{"formula": "low-density amorphous InGaZnO₄ (5.53 g/cm³)", "case": "In atom (bonded to 6 O; 3.00 Å from the defect) at interstitial H (charge +1; as a hydroxyl; nearest metals Ga at 2.3 Å, Ga at 2.3 Å, Zn at 2.5 Å, In at 2.9 Å and In at 3.0 Å)", "xc": "r²SCAN", "remark": "not checked against measurements; a learned potential made the glass; includes a lasting rearrangement of the glass; without the cell's charged background, about 0.2 eV higher per unit of positive charge; with the core hole its sign may differ", "In 1s binding energy shift without final-state effects, relative to the In average in the defect-free film [eV]": 0.07, "initial-state indium 1s core-electron binding energy minus that of the same atom without the defect [eV]": 0.04}